When Be₂MgN₂ (P-3m1) is calculated with HSE06 hybrid DFT, the HSE06 hole complexity factor is 1.7, the mh* in the lightest direction (HSE06) is 1.02 m_0, the largest eigenvalue of the HSE06 hole effective mass tensor is 2.73 m_0, the minimum vertical separation between the two highest valence bands near the VBM (HSE06) is 0.01 eV, the assured valence-band Fermi surface complexity factor Nv*K* from HSE06 is 1.7 and the assured DOS mass md* for holes from HSE06 is 1.85 m_0.
When ordered Ga₀.₅Al₀.₅Sb (P-4m2) is calculated with HSE06 hybrid DFT, the HSE06 hole complexity factor is 1.8, the mh* in the lightest direction (HSE06) is 0.31 m_0, the largest eigenvalue of the HSE06 hole effective mass tensor is 0.32 m_0, the minimum vertical separation between the two highest valence bands near the VBM (HSE06) is 0.01 eV, the assured valence-band Fermi surface complexity factor Nv*K* from HSE06 is 1.8 and the assured DOS mass md* for holes from HSE06 is 0.47 m_0.
We ran HSE06 hybrid DFT on AlBe₂AgTe₄ (I-4) and found that its HSE06 hole complexity factor is 0.8, its mh* in the lightest direction (HSE06) is 0.47 m_0, its largest eigenvalue of the HSE06 hole effective mass tensor is 0.54 m_0, its minimum vertical separation between the two highest valence bands near the VBM (HSE06) is 0.06 eV, its assured valence-band Fermi surface complexity factor Nv*K* from HSE06 is 0.8 and its assured DOS mass md* for holes from HSE06 is 0.44 m_0.
We ran HSE06 hybrid DFT on Ga₃Cu₃Si₅P₈S₄ (C2) and found that its HSE06 hole complexity factor is 3.6, its mh* in the lightest direction (HSE06) is 0.22 m_0, its largest eigenvalue of the HSE06 hole effective mass tensor is 12.54 m_0, its minimum vertical separation between the two highest valence bands near the VBM (HSE06) is 0.07 eV, its assured valence-band Fermi surface complexity factor Nv*K* from HSE06 is 3.6 and its assured DOS mass md* for holes from HSE06 is 1.15 m_0.
We ran HSE06 hybrid DFT on Ag₂GeTe₂S (Cmc2₁) and found that its HSE06 hole complexity factor is 1.7, its mh* in the lightest direction (HSE06) is 0.67 m_0, its largest eigenvalue of the HSE06 hole effective mass tensor is 2.52 m_0, its minimum vertical separation between the two highest valence bands near the VBM (HSE06) is 0.36 eV, its assured valence-band Fermi surface complexity factor Nv*K* from HSE06 is 1.7 and its assured DOS mass md* for holes from HSE06 is 1.67 m_0.
We ran HSE06 hybrid DFT on Be₃CdTe₄ (I-42m) and found that its HSE06 hole complexity factor is 0.8, its mh* in the lightest direction (HSE06) is 0.37 m_0, its largest eigenvalue of the HSE06 hole effective mass tensor is 0.49 m_0, its minimum vertical separation between the two highest valence bands near the VBM (HSE06) is 0.10 eV, its assured valence-band Fermi surface complexity factor Nv*K* from HSE06 is 0.8 and its assured DOS mass md* for holes from HSE06 is 0.34 m_0.
We ran HSE06 hybrid DFT on ordered In₀.₂₅Ga₀.₇₅N (P-43m) and found that its HSE06 hole complexity factor is 3.7, its mh* in the lightest direction (HSE06) is 1.18 m_0, its largest eigenvalue of the HSE06 hole effective mass tensor is 1.18 m_0, its minimum vertical separation between the two highest valence bands near the VBM (HSE06) is 0.00 eV, its assured valence-band Fermi surface complexity factor Nv*K* from HSE06 is 3.7 and its assured DOS mass md* for holes from HSE06 is 2.80 m_0.
We ran HSE06 hybrid DFT on Hg₂MgTe₃ (Cc) and found that its HSE06 hole complexity factor is 1.6, its mh* in the lightest direction (HSE06) is 0.50 m_0, its largest eigenvalue of the HSE06 hole effective mass tensor is 0.55 m_0, its minimum vertical separation between the two highest valence bands near the VBM (HSE06) is 0.01 eV, its assured valence-band Fermi surface complexity factor Nv*K* from HSE06 is 1.6 and its assured DOS mass md* for holes from HSE06 is 0.73 m_0.